DFT results

compound; case; theory; remark; log10 of the reverse rate constant in s⁻¹ at 300 °C, per site at unit coverages
surface reaction MoO_ad → Mo_ad + O_ad on C/Mo(110) (C precoverage 7.1 atoms nm⁻²); cell cross-section 1.12 nm^2; harmonic transition-state theory on optB88-vdW//rev-vdW-DF2; "the same calculation in rev-vdW-DF2 missed its lab check on clean surfaces' barriers; the surface itself rearranges; the layer rearranges into a lower form than its reference; the layer has a lower arrangement that the search missed; the layer rearranges into a higher form than its reference, and a lower one may exist; the search may have missed a lower arrangement of the layer; may include a further rebuilding of the surface; only an estimate, as no saddle converged"; 4.7
Al(CH3)3Cl* + RuCl3* → Al(CH3)2Cl* + Ru(CH3)Cl3* on Ru(0001); -; harmonic transition-state theory on optB88-vdW//rev-vdW-DF2; "the same calculation in rev-vdW-DF2 missed its lab check on barriers; the barrier may be far too high, as the path may not begin at the reactant's lowest pose; the path may not begin at the reactant's pose; only an estimate, as no saddle converged"; 3.9